DFT results

ordered Sn0.125Ge0.375Si0.5 in #121 was studied in DFT-r2SCAN, where its shear modulus equals 57 GPa and its E-modulus equals 137 GPa. Mg2NiO3 in #71 was studied in r²SCAN+U, where its shear modulus equals 127 GPa and its E-modulus equals 308 GPa. Na2ZnPbSn4 in #1 was studied in DFT-r2SCAN, where its shear modulus equals 18 GPa and its E-modulus equals 47 GPa. Mg2HfN2 in #166 was studied in r²SCAN+rVV10, where its shear modulus equals 82 GPa and its E-modulus equals 202 GPa.